crystal & case & theory & remark & result \\
\hline
a Si dangling bond (backed by two Si and one Ge) near the interface of HfO2/SiO2 on Si0.5Ge0.5(001) strained to Si & 0.5 Å into the Si0.5Ge0.5 from interface 1, the upper (001) face of Si0.5Ge0.5 against SiO2, total charge 0, reaction: Si-H → bare Si + H in a nearby bond & HSE & one path at one site in one model; this method missed its lab check & forward barrier height 2.53 eV \\
threefold-coordinated Si atom with one dangling bond and three Si neighbours, near the interface between HfSiO₄ and Si(001) & 0.5 Å into the Si from interface 2, the lower (001) face of Si against HfSiO4, total charge 0, reaction: Si-H + H2O → Si-OH + H2 & HSE & one path at one site in one model; an end point may not be fully relaxed; not checked against measurements & forward barrier height 1.29 eV; back-reaction barrier, Eb,rev 1.70 eV; energy of the final state relative to the initial state -0.42 eV \\
As dangling bond (back-bonded to two Ga and one In) near the Al₂O₃/In₀.₅Ga₀.₅As(110) interface & 1.0 Å into the In0.5Ga0.5As from interface 1, the upper (110) face of In0.5Ga0.5As against Al2O3, total charge 0, reaction: among the atoms of As• + HCl, a step that breaks As-Ga, Al-O, Al-O, Al-O, Al-Cl and O-H and forms As-Cl, Ga-O, Al-O, Al-H, O-Al, Al-O and Al-H & HSE & one path at one site in one model; a more direct path may be much lower; may include a change elsewhere in the stack; the reactants have a lower arrangement; not checked against measurements & forward barrier height 2.42 eV \\
a regular C-C bond near the interface of SiO2 on the polar faces of 4H-SiC (model 4) & 1.1 Å into the 4H-SiC from interface 1, the Si face, (0001), of 4H-SiC against SiO2, total charge 0, reaction: C-C + H2O → C-OH + H-C & r2SCAN+rVV10 & one path at one site in one model; not checked against measurements & forward barrier height 3.18 eV; back-reaction barrier, Eb,rev 1.93 eV; energy of the final state relative to the initial state 1.25 eV \\
Si(001)/SiO₂ interface, model 3 & Si dangling bond (backed by three Si, a centre of the Pb family) near the interface, 0.9 Å into the Si from interface 1, total charge 0, reaction: Si-F → bare Si + F in a nearby bond & HISS & one path at one site in one model; more than one step, with one saddle converged; a lower spin state wasn't relaxed; not checked against measurements & forward barrier height 3.21 eV; back-reaction barrier, Eb,rev 1.35 eV \\
a Ge dangling bond (backed by three O) near the interface of GeO2 on Ge(110) & 2.0 Å into the amorphous GeO2 from interface 2, total charge 0, reaction: Ge• + H2 → Ge-H + H & LC-ωPBE & one path at one site in one model; not checked against measurements & forward barrier height 1.05 eV; back-reaction barrier, Eb,rev 0.13 eV; energy of the final state relative to the initial state 0.93 eV \\
regular O site near the Si₄O₅N₂/Si(001) interface & 0.6 Å into the Si from interface 2, total charge +1, reaction: H in a bond of the channel → H on the interface's O & HISS & one path at one site in one model; an end point may not be fully relaxed; more than one step, with one saddle converged; the reactants have a lower arrangement; not checked against measurements & forward barrier height 1.82 eV \\